RuFe2Ni (space group P4/mmm), (110) surface, 8.4 Å film by DFT-PBEsol => near-Fermi-level density of states (DOS, window half-width ≈ 0.2 eV) 1.340 states/eV per atom, near-EF spin polarization -8.68 %, maximum spin magnetic moment on a single atom 2.705 μ_B
CrMnB8(100) (space group C2/m, No. 12), 10.8 Å film by DFT-PBEsol => near-Fermi-level density of states (DOS, window half-width ≈ 0.2 eV) 0.203 states/eV per atom
InAuNiSn (space group P3m1, No. 156) by vdW-DF2 => near-Fermi-level density of states (DOS, window half-width ≈ 0.2 eV) 0.554 states/eV per atom, average vF 7.109 10⁵ m/s
Hf2ZrNb2S10 (space group Cm, No. 8), 2D form, 1 layer by PBE+D3(BJ) (remark: doubtful) => near-Fermi-level density of states (DOS, window half-width ≈ 0.2 eV) 0.340 states/eV per atom